First-principles data

Crystal & Space group & Case & Functional & Result \\
\hline
La₂Ni₃PtGe₄ (lanthanum nickel platinum germanide) & C222 & Si_{Ge} defect (site 1 of 3), 1 in every 12 substituted & r2SCAN & ΔE_sub -0.18 eV \\
HfZrPd₂Ge₄ (hafnium zirconium palladium germanide) & P4mm & - & r2SCAN & atomic volume 17.2 Å^3/atom \\